| crystal | space group | theory | result |
|---|---|---|---|
| AgAsNa2 | Cmcm | r2SCAN meta-GGA | principal EFG component Vzz at the Na site -0.64 ×10²¹ V/m²; Na quadrupolar asymmetry parameter ηQ 0.34; magnitude of e²qQ/h at the Na site 1.60 MHz; maximum sodium nuclear quadrupole resonance (NQR) frequency 0.816 MHz; principal EFG component Vzz at the Ag site -19.7 ×10²¹ V/m²; Ag quadrupolar asymmetry parameter ηQ 0.37 |
| La12Co5Sn | Immm | r2SCAN meta-GGA | lanthanum 5d occupation number per atom 2.3; occupied La 5d band center relative to the Fermi level -1.55 eV; lanthanum 4f occupation number per atom 0.2; occupied La 4f band center relative to the Fermi level -1.30 eV; cobalt 3d occupation number per atom 7.9; occupied Co 3d band center relative to the Fermi level -1.72 eV |
| CaRhTeO6 | P312 | r2SCAN meta-GGA | site-projected magnetic moment of Rh 0.50 μB |
| Co7Ni | Fm-3m | r2SCAN meta-GGA | compression modulus 211 GPa |
| Cl6In2RbY | R3 | r2SCAN+rVV10 | electron effective mass in the ab plane 1.3 m_e; electron mass parallel to the c-axis 0.79 m_e |
| Ag3In | Pmm2 | r2SCAN meta-GGA | principal EFG component Vzz at the In site 3.25 ×10²¹ V/m²; In quadrupolar asymmetry parameter ηQ 0.04; magnitude of e²qQ/h at the In site 60.7 MHz; maximum indium nuclear quadrupole resonance (NQR) frequency 10.1 MHz |
| Ga8Ir3La3 | Immm | r2SCAN meta-GGA | L* 79; a* 0.00; CIELAB b* 5; CIELAB chroma C* 5 |
| C6Mn21V2 | P1 | r2SCAN meta-GGA | avg. Bader vol. (V) 10.9 Å³; avg. Bader vol. (Mn) 10.8 Å³; avg. Bader vol. (C) 9.8 Å³ |